r²SCAN predicts that Ni at the (10-11)[1-210] symmetric tilt grain boundary in hcp Ru (substituting on the most compressed Ru site, one solute atom per 0.66 nm²) (remark: this method missed its lab check) has an E_seg relative to a substitutional site in bulk Ru (negative if bound) of -0.48 eV.